La4SbP2Se (P2/m), neutral antisite P on the Sb sublattice, 32 atoms per supercell, pure elements as reference / r²SCAN / E_form -0.70 eV
Ti3Mo3Al2 (R32), neutral Ti-on-Al antisite, 32-atom cell, from the pure elements / r²SCAN / E_form 0.88 eV
NaAu3TiTe4 (P-43m), neutral Na-on-Au antisite, 36-atom cell, from the pure elements / r²SCAN / E_form -1.17 eV
Pt9Sc2Y (P4/mmm), neutral Pt vacancy (site 4 of 4), 24 atoms per supercell, pure elements as reference / r²SCAN+D3(BJ)+SOC (remark: doubtful: it includes the strain energy of another functional's geometry) / E_form 1.87 eV
TiNa2GeO5 (P4/nmm), neutral H in an interstitial position, 36 atoms per supercell, pure elements as reference / r²SCAN+D3(BJ) / E_form 1.96 eV
Pb7S5SeTe (Cm), neutral S vacancy (site 2 of 5), 42 atoms per supercell, pure elements as reference / PET-MAD-S 1.6 (machine-learned potential) / E_form 2.55 eV
TaTiVC3 (P3m1), neutral Ti vacancy, 24 atoms per supercell, pure elements as reference / GGA-PBEsol / E_form 7.05 eV
Ca2NBr (R-3m), neutral Ca vacancy, 28 atoms per supercell, pure elements as reference / PBEsol+D3(BJ) (remark: doubtful: it includes the strain energy of another functional's geometry) / E_form 5.74 eV